{"compound": "bare RuAl(110)", "system": "C atom (bonded to 3 H and N; one of 2 alike) of intact adsorbed SiH3(NMe2), coverage 1.00 per nm²", "method": "PBEsol ΔSCF on r2SCAN+rVV10 geometries", "remark": "its lab check passed, but had no case like this; at best metastable, as a reacted form is lower", "C 1s BE (vs. E_F, one-point calibration to experiment) [eV]": 285.71}
{"compound": "clean (100) surface of silicon with p(2×2) ordering of buckled dimers", "system": "surface Si atom (bonded to 3 Si, and to C of the adsorbate; 0.5 Å below the adsorbate-free surface's top heavy atom) beside intact adsorbed CO, adsorbed at an areal density of 0.85/nm²", "method": "HSE06 ΔSCF on r2SCAN+rVV10 geometries", "Si 2p3/2 core-electron binding energy (CEBE) from the adsorbate-free substrate's vacuum level on a scale anchored to one measured line [eV]": 105.15, "Si 2p3/2 CLS relative to the substrate component [eV]": 0.85}
{"compound": "second transition state in the aqueous cleavage of the Si-H bond of Si(OSiH3)(SiH3)2-H (a cluster model of silicon's native oxide) by HF2⁻", "system": "3 further explicit waters, etchant at 1 mol/L, associative path; at this point: Si-F forms, Si-H breaks and H transfer", "method": "ωB97M-V/SMD//B3LYP-D4", "Si-H Wiberg bond order (bond to the leaving group)": 0.29, "partial charge on the central Si from IAO population analysis [e]": 0.96, "partial charge on the leaving hydrogen from intrinsic atomic orbital analysis [e]": -0.29}
{"compound": "Si₀.₅Ge₀.₅(100)-(2×1):Cl (1 Cl per dimer atom)", "system": "SiH2Cl2 adsorbed, 1.22 nm² periodic slab, gas held at 10 Pa", "method": "transition-state theory on rev-vdW-DF2//r2SCAN+rVV10", "remark": "not checked against measurements; one random arrangement of the alloy", "log10 of the equilibrium fractional coverage of the molecular (non-dissociated) precursor state at 250 °C, ignoring its reactions": -10.1}
{"compound": "HfCl₄ on a fluorinated bixbyite Y₂O₃(111) slab with 3.1 F in bridging sites per nm²", "system": "molecular adsorption, coverage 0.52 nm⁻²", "method": "r2SCAN+rVV10", "remark": "partly dissociated, with a bond stretched by over 18%", "Bader charge on the adsorbate (net, positive for electron loss) [e]": -0.33, "vacuum level shift upon adsorption [eV]": 1.09}
{"compound": "initially unpassivated copper (100) surface with oxygen adsorbed to an areal density of 23.7 atoms/nm²", "system": "1.01 nm² slab cell", "method": "r2SCAN+rVV10", "remark": "a rebuilt layer, which a real surface needn't reach; its electronic state is in doubt; r2SCAN+rVV10's magnetism here may be an artefact", "number of severed backbonds in the slab cell": 104}
{"compound": "wurtzite-type GaN with magnesium substituted on 16.7% and silicon on 16.7% of the cation sites", "system": "σ = 0, monodomain, single SQS configuration, Ga₃₂Mg₈Si₈N₄₈", "method": "r2SCAN+rVV10", "clamped-ion term e33^(0) [C/m²]": -0.71, "e33, ionic part [C/m²]": 1.63, "clamped-ion elastic constant C33 [GPa]": 461}
{"compound": "gaseous AlH3(py)", "system": "name: trihydrido(pyridine)aluminium", "method": "ωB97X-D3(BJ)", "q_Hirshfeld(Al) [e]": 0.26, "Hirshfeld net atomic charge of each hydrogen atom bonded only to the central aluminum atom [e]": -0.20, "Hirshfeld charge on the pyridine ligand [e]": 0.34}
{"compound": "indium(III) arsenide (InAs)", "method": "HSE06 (partly with r2SCAN force constants) + Boltzmann transport (3- and 4-phonon and isotope scattering)", "remark": "only informally compared with measurements", "κ_lat at 300 K with boundary scattering (L = 20 nm) [W/(m K)]": 3.49, "κ_lat at 300 K with boundary scattering (L = 100 nm) [W/(m K)]": 8.19, "κ_lat at 300 K with boundary scattering (L = 1000 nm) [W/(m K)]": 18.0}
{"compound": "a free-standing (010) film of 3 cation layers cut from monoclinic (P21/c) HfO2", "system": "bare", "method": "r2SCAN+rVV10", "remark": "not checked against measurements; it may have no barrier to the lower form; only metastable", "mean bond length of surface oxygen with 2 cation neighbours [angstrom]": 2.01, "mean net Bader charge of surface O coordinated to 2 metal atoms [e]": -1.26, "mean bond length of surface oxygen with 3 cation neighbours [angstrom]": 2.17, "mean net Bader charge of surface O coordinated to 3 metal atoms [e]": -1.32}
{"compound": "a-Al₃O₃N", "system": "one Ar atom, most favorable site in one cell, center to nearest glass atom 2.14 Å before insertion, shortest contact after insertion 2.49 Å for Ar–Al", "method": "rev-vdW-DF2 on r2SCAN+rVV10 geometries", "remark": "not checked against measurements; a learned potential made the glass; bonds of the glass change", "ΔE_sol (free gas → dissolved state, negative if exothermic) [eV]": 2.27}
{"compound": "Cl at the Σ5 (310)[001] symmetric tilt grain boundary in fcc Rh", "system": "substituting for Rh, 1.09 solute atoms per nm²", "method": "LAK + Landauer transport", "remark": "the same calculation in r2SCAN missed its lab check on pure metals' clean boundaries; the solute changed the boundary's structure; may not be converged", "solute-induced increase in specific grain boundary resistance [fΩ m²]": 0, "specific resistance [fΩ m²]": 0.503, "mean reflection coefficient for electrons [%]": 54.5, "Landauer conductance per unit cross-sectional area [×10¹⁵ S/m²]": 1.084}
{"compound": "Langmuir–Hinshelwood step Si₂H₆* + Br* → SiH₃SiH₂* + HBr* on the Si-terminated (10-11) plane of hexagonal-phase MoSi₂", "method": "harmonic transition-state theory on rev-vdW-DF2", "remark": "this method missed its lab check on barriers; the surface itself rearranges", "log10 k_fwd (s⁻¹ per site, unit coverages) at 200 °C": -4.1, "log10 k_fwd (s⁻¹ per site, unit coverages) at 300 °C": -1.3, "log10 k_fwd (s⁻¹ per site, unit coverages) at 400 °C": 0.7}
{"compound": "the product complex of the gas-phase protolysis Cu(iPr-amd) + HCOOH → Cu(HCOO) + HiPr-amd", "system": "singlet; HiPr-amd: N,N'-diisopropylacetamidine, iPr-amd: N,N'-diisopropylacetamidinate", "method": "ωB97X-D3(BJ)", "H–N distance (bond formed in the reaction) [angstrom]": 1.03, "Mayer bond order of the new H–N bond made by the reaction": 0.93}
{"compound": "the reaction Al(CH3CH(CH2)CH3)3* + ScCp2Cl* → Al(CH3CH(CH2)CH3)3Cl* + ScCp2* on Al/Sc-terminated Al3Sc(111)", "method": "harmonic transition-state theory on RPBE//rev-vdW-DF2", "remark": "the path may rise further; only an estimate, as no saddle converged", "log10 k_fwd (s⁻¹ per site, unit coverages) at 200 °C": 4.4, "log10 k_fwd (s⁻¹ per site, unit coverages) at 300 °C": 5.9, "log10 k_fwd (s⁻¹ per site, unit coverages) at 400 °C": 6.9, "log10 of the reverse rate coefficient in s⁻¹ per surface site at 300 °C, for unit coverages of the reacting species": 11.6}
{"compound": "aluminum arsenide (AlAs)", "system": "Hf at the Al position", "method": "HSE", "remark": "a further charge may be stable; this method missed its lab check", "max. stable charge state q [e]": 1, "lowest stable net charge [e]": 0.00}